Within r2SCAN ΔSCF on r2SCAN+rVV10 geometries, an O atom (bonded to H and C, and to Al of the surface; accepting an H bond from O, donating an H bond to O) of intact adsorbed MeOH on hydroxyl-terminated alpha-Al$_2$O$_3$(1$\bar{1}$02) with 4.1 terminal and 4.1 bridging OH groups per square nanometer (surface coverage 0.82 nm⁻²) (remark: not checked against measurements) is found to have a ΔBE(O 1s) vs. O bonded to H and C in MeOH(g) of -0.57 eV, an initial-state part of the O 1s shift (relative to O bonded to H and C in gaseous MeOH) of 1.21 eV and a final-state (screening) part of the O 1s shift (relative to O bonded to H and C in gaseous MeOH) of -1.78 eV.